Calculated properties

We ran r2SCAN on the Rb4KBaMg8Ga8(NO)F48·2H2O (010) surface (P1, triclinic) and found that its surface formation energy is 0.60 J/m2.
When the (111) surface of BiSbOSeS (P4/nmm) is calculated with r2SCAN+rVV10 (remark: perhaps lowered by a distortion), the surface formation energy is 0.32 J/m2.
We ran r2SCAN+rVV10 on the TaMnFe2OsGe (130) surface (Cmc21, orthorhombic) and found that its surface formation energy is 2.64 J/m2.
We ran r2SCAN on the Hf10MnSb5 (101) surface (I422, tetragonal) and found that its surface formation energy is 1.61 J/m2.
When the In12P10S3 (13-44) surface (R3, rhombohedral) is calculated with r2SCAN+rVV10, the surface formation energy is 0.80 J/m2.
When the KTlBr4 (213) surface (I41/a, tetragonal) is calculated with r2SCAN+rVV10, the surface formation energy is 0.20 J/m2.
We ran r2SCAN on the (20-21) surface of breithauptite (NiSb) (spin-restricted) and found that its surface formation energy is 0.89 J/m2.
When the (201) surface of Ag2SnTe2S (Cmc21) is calculated with r2SCAN+rVV10 (remark: perhaps lowered by a distortion), the surface formation energy is 0.38 J/m2.
We ran r2SCAN+rVV10 on the (100) surface of Ca2SnS4 (Fd-3m) and found that its surface formation energy is 0.64 J/m2.
When the Cr3Ge (101) surface (P4/mmm, tetragonal) is calculated with r2SCAN, the surface formation energy is 1.56 J/m2.
When the (112) surface of LaFe5P3 (Cmcm) is calculated with r2SCAN, the surface formation energy is 1.53 J/m2.
When the Tl2SeS (100) surface (P4/mbm, tetragonal) is calculated with r2SCAN+rVV10, the surface formation energy is 0.34 J/m2.